Calculated properties

| compound | symmetry | case | method | result |
|---|---|---|---|---|
| tetragonal NiSc4 | I4/m | - | r2SCAN | density of states within about 0.2 eV of the Fermi energy 1.159 states/eV per atom |
| orthorhombic AgCo3Cu3 | Imm2 | - | v2-sregTM | density of states within about 0.2 eV of the Fermi energy 0.696 states/eV per atom; spin polarisation of the electronic states near the Fermi level -56.58 %; maximum atom-resolved spin moment 1.689 Bohr magnetons |
| tetragonal Ni6SiV | P4/mmm | +1.6% uniaxial deformation along [100] | r2SCAN | density of states within about 0.2 eV of the Fermi energy 0.717 states/eV per atom; strain energy per atom 1.647 meV/atom; uniaxial tensile stress (negative in compression) 3.286 GPa |
| rhombohedral MnV4 | R-3m | - | PBEsol | density of states within about 0.2 eV of the Fermi energy 1.081 states/eV per atom |
| orthorhombic nickel monogermanide | Pnma | - | LDA | density of states within about 0.2 eV of the Fermi energy 0.325 states/eV per atom |
| orthorhombic iridium(IV) fluoride | Fdd2 | under biaxial strain of +1% in the (100) plane | optPBE-vdW | density of states within about 0.2 eV of the Fermi energy 0.686 states/eV per atom; spin polarisation of the electronic states near the Fermi level -93.93 %; maximum atom-resolved spin moment 0.662 Bohr magnetons |
| YRuPO | P4/nmm | +0.5% biaxial strain in the (001) plane | r2SCAN | density of states within about 0.2 eV of the Fermi energy 0.283 states/eV per atom; strain energy per atom 0.749 meV/atom; half-trace of the in-plane stress tensor (compression negative) 1.415 GPa |
| tetragonal Mg2Y3 | P4/mmm | - | PBEsol | density of states within about 0.2 eV of the Fermi energy 1.301 states/eV per atom |
| cubic Ba2HgO6Ru | Fm-3m | - | PBEsol+SOC | density of states within about 0.2 eV of the Fermi energy 0.545 states/eV per atom; maximum atom-resolved spin moment 1.225 Bohr magnetons; largest single-atom μ_orb (magnitude) 0.106 Bohr magnetons |
| monoclinic O6RuSr3 | C2/m | -1.5% [100] uniaxial strain, lateral dimensions fixed | WC | density of states within about 0.2 eV of the Fermi energy 0.479 states/eV per atom; spin polarisation of the electronic states near the Fermi level 92.85 %; maximum atom-resolved spin moment 1.214 Bohr magnetons |
| orthorhombic Ir5Ni | Cmmm | - | PBEsol | density of states within about 0.2 eV of the Fermi energy 1.248 states/eV per atom |
| CaMnAsH | P4/nmm | at 5 GPa | PBEsol | density of states within about 0.2 eV of the Fermi energy 0.350 states/eV per atom; spin polarisation of the electronic states near the Fermi level -27.18 %; maximum atom-resolved spin moment 1.736 Bohr magnetons; E_MCA (positive: easy axis, negative: easy plane) 0.070 meV/atom; K_MCA (> 0 for an easy axis) 0.820 MJ/m³; orbital moment of the most magnetic element 0.027 Bohr magnetons |
| YMnCoGe2 | I-4m2 | - | PBEsol | density of states within about 0.2 eV of the Fermi energy 0.969 states/eV per atom; spin polarisation of the electronic states near the Fermi level -40.87 %; maximum atom-resolved spin moment 2.316 Bohr magnetons |
| Lu4ZrAg5 | P4/mmm | +5.4% shear strain between [001] and [110] | HSE06 | density of states within about 0.2 eV of the Fermi energy 0.609 states/eV per atom; strain energy per atom 8.711 meV/atom; shear stress τ 2.280 GPa |
| tetragonal MoNb6Pd | I4/mmm | under biaxial strain of -0.5% in the (110) plane | PBEsol | density of states within about 0.2 eV of the Fermi energy 0.773 states/eV per atom; strain energy per atom 0.857 meV/atom; half-trace of the in-plane stress tensor (compression negative) -1.322 GPa |
| Ce2Ir3PdSi4 | P-4m2 | at 5 GPa | HSE12 | density of states within about 0.2 eV of the Fermi energy 0.371 states/eV per atom; spin polarisation of the electronic states near the Fermi level 6.16 %; maximum atom-resolved spin moment 0.953 Bohr magnetons |